r²SCAN predicts that the point defect P<sub>i</sub> in MoSi<sub>2</sub> in I4/mmm, No. 139 (remark: not checked against measurements; may not be converged with the cell's size) has a formation energy relative to that of P's most stable site (extreme Mo-rich limit, where a native defect costs no energy) of 6.99 eV, a formation energy relative to that of P's most stable site (extreme Si-rich limit, where a native defect costs no energy) of 4.04 eV and a formation energy relative to that of P's most stable site (chemical potentials midway between their two extremes) of 5.51 eV.
GGA-PBEsol gives the point defect P<sub>Si</sub> in NiSi<sub>2</sub> in Fm-3m, No. 225 (remark: not checked against measurements; the real crystal may never be dilute in its defects) a formation energy relative to that of P's most stable site (extreme Ni-rich limit, where a native defect costs no energy) of 0.00 eV, a formation energy relative to that of P's most stable site (extreme Si-rich limit, where a native defect costs no energy) of 0.16 eV and a formation energy relative to that of P's most stable site (chemical potentials midway between their two extremes) of 0.00 eV.
RPBE predicts that interstitial P in Mo in Im-3m (remark: not checked against measurements; may not be converged with the cell's size) has a formation energy relative to that of P's most stable site of 3.47 eV.
GGA-PBEsol gives the point defect P<sub>Ni</sub> in Ni<sub>2</sub>Si in Pnma, No. 62 (Ni site, Wyckoff 4c, nearest neighbor Si, d<sub>NN</sub> = 2.29 Å) (remark: not checked against measurements) a formation energy relative to that of P's most stable site (extreme Ni-rich limit, where a native defect costs no energy) of 3.89 eV, a formation energy relative to that of P's most stable site (extreme Si-rich limit, where a native defect costs no energy) of 0.62 eV and a formation energy relative to that of P's most stable site (chemical potentials midway between their two extremes) of 2.26 eV.
RPBE gives P on Ru's site in Ru in P63/mmc (remark: not checked against measurements) a formation energy relative to that of P's most stable site of 0.00 eV.
GGA-PBEsol predicts that the point defect P<sub>i</sub> in Al in Fm-3m, No. 225 (remark: not checked against measurements; a host atom left its site as it relaxed; may not be converged with the cell's size) has a formation energy relative to that of P's most stable site of 1.38 eV.
RPBE gives the point defect P<sub>i</sub> in CoSi in P2<sub>1</sub>3, No. 198 (remark: not checked against measurements; a host atom left its site as it relaxed; may not be converged with the cell's size) a formation energy relative to that of P's most stable site (extreme Co-rich limit, where a native defect costs no energy) of 6.55 eV, a formation energy relative to that of P's most stable site (extreme Si-rich limit, where a native defect costs no energy) of 4.83 eV and a formation energy relative to that of P's most stable site (chemical potentials midway between their two extremes) of 5.69 eV.
RPBE predicts that interstitial P in TiSi2 in Fddd (with a the shortest axis and c the longest) (remark: not checked against measurements; a host atom left its site as it relaxed) has a formation energy relative to that of P's most stable site (extreme Ti-rich limit, where a native defect costs no energy) of 3.27 eV, a formation energy relative to that of P's most stable site (extreme Si-rich limit, where a native defect costs no energy) of 1.59 eV and a formation energy relative to that of P's most stable site (chemical potentials midway between their two extremes) of 2.43 eV.